Simulation summary

Calculations on the reaction O-SiH2Me* + O → O-SiH2(CH2)* + OH (hydrogen abstraction by a radical; following O-H* + SiH3Me → O-SiH2Me* + H2; the grafted Si is bonded to one O of the surface) on α-cristobalite SiO2(101) with 4.9 single silanols per nm² (1.63 nm² cell) with r2SCAN+rVV10 yield a calculated gap of the thin slab with its surface states (before the step) of 6.45 eV and a calculated gap of the thin slab with its surface states (after the step, with any gaseous product gone) of 3.08 eV.